DFT results

According to r2SCAN, a Zn atom (bonded to 3 O; 3.52 Å from the defect) at interstitial H (charge +1; as a hydroxyl; nearest metals Zn at 2.5 Å, In at 2.6 Å, Zn at 2.6 Å, In at 2.8 Å and In at 3.0 Å) in InGaZnO4 in a low-density amorphous state at 4.75 g/cm³ (remark: not checked against measurements; a learned potential made the glass; without the cell's charged background, about 0.2 eV higher per unit of positive charge; with the core hole its sign may differ) has an initial-state contribution to the Zn 1s binding energy shift from the average over Zn atoms in the defect-free film of 0.95 eV and a Zn 1s BE shift (initial state only, same atom, defective minus pristine) of 0.14 eV.